Q: What does PBEsol+DMFT give for Ga₂Nb₆C (P4/mmm)?
A: The calculated band gap is 0.0 eV.